Computed values

Li₃Bi₃Te₂O₁₂ (Ia3̄d) | PBEsol | ρ 7.32 g/cm^3 | energy above the lowest-energy combination of other phases -30 meV/atom
AlNb₄N₅ (P6₃/mmc) | r2SCAN | ρ 7.55 g/cm^3 | energy above the lowest-energy combination of other phases 38 meV/atom | atomization energy per atom 6.68 eV atom⁻¹ | total DOS at the Fermi energy 0.03 per eV per atom
HfGaGe (Cmcm) | r2SCAN | ρ 10.08 g/cm^3 | energy above the lowest-energy combination of other phases 19 meV/atom | atomization energy per atom 4.88 eV atom⁻¹ | total DOS at the Fermi energy 0.36 per eV per atom
MgGa₂SiN₄ (I4̄2m) | r2SCAN | ρ 4.70 g/cm^3 | energy above the lowest-energy combination of other phases 29 meV/atom | atomization energy per atom 4.88 eV atom⁻¹